Simulation summary

Sn substituting for Ni at the Σ5 (310)[001] symmetric tilt grain boundary in CsCl-type NiAl, substituting for Ni 1.2 Å from the boundary plane, one solute atom per 0.78 nm² by r²SCAN (remark: not checked against measurements) → segregation energy relative to a substitutional site in bulk NiAl (negative = favorable segregation) -1.82 eV
Al substituting for Ni at the metastable form of the coincidence interface of NiAl(110) with N-terminated wurtzite AlN(000-1), one antisite atom per 0.93 nm², matched at 8:11 surface cells, rotated by 12.4°, AlN strained by 3.7% and -2.7% by GGA-PBEsol (remark: not checked against measurements; an idealized interface, with no sites tried inside the AlN; the clean interface may be only metastable) → ΔE_seg for the lowest-energy segregation site, bulk NiAl substitutional reference (negative = attractive) -2.60 eV
P-for-Ni substitution at the CSL interface of NiAl(110) and WC-type TaN(0001) (Ta-terminated), one solute atom per 1.51 nm², matched at 13:20 surface cells, rotated by 16.1°, TaN strained by 1.5% and -0.6% by GGA-PBEsol (remark: not checked against measurements; an idealized interface, with no sites tried inside the TaN) → ΔE_seg for the lowest-energy segregation site, bulk NiAl substitutional reference (negative = attractive) -1.91 eV
Al substituting for Ni at the coincidence interface of NiAl(110) with Si-terminated 3C-SiC(111), substituting for Ni 0.9 Å from the interface plane, one antisite atom per 1.16 nm², matched at 10:14 surface cells, rotated by 10.9°, SiC strained by 1.4% and -0.6% by r²SCAN (remark: not checked against measurements; an idealized interface, with no sites tried inside the SiC) → segregation energy relative to a substitutional site in bulk NiAl (negative = favorable segregation) -0.66 eV
P_Al at the NiAl(110)//Ru(0001) CSL interface, one solute atom per 0.93 nm², matched at 8:15 surface cells, rotated by 30°, Ru strained by -0.2% and -2.2% by RPBE (remark: not checked against measurements; an idealized interface, with no sites tried inside the Ru) → ΔE_seg for the lowest-energy segregation site, bulk NiAl substitutional reference (negative = attractive) -0.59 eV
P substituting for Ni at the coincidence interface of NiAl(110) with bcc Ta(110), one solute atom per 0.70 nm², matched at 2:3 surface cells, rotated by 0°, Ta strained by 0.1% and 0.1% by r²SCAN (remark: not checked against measurements; an idealized interface, with no sites tried inside the Ta; the solute relaxes over 1 Å off that site) → ΔE_seg for the lowest-energy segregation site, bulk NiAl substitutional reference (negative = attractive) -2.33 eV